Simulation summary

Ag2Cu3Al in P2/m, monoclinic by DFT-PBEsol → cell volume per atom 13.7 Å³ per atom
ordered In0.5Ga0.5BAsP in P1, triclinic by DFT-PBEsol → cell volume per atom 17.6 Å³ per atom
CrMn2Si in Fm-3m, cubic by DFT-PBEsol → cell volume per atom 10.6 Å³ per atom
ordered Cs1.5Rb0.5AgP0.5As0.5 in Pm, monoclinic by DFT-r2SCAN → cell volume per atom 35.2 Å³ per atom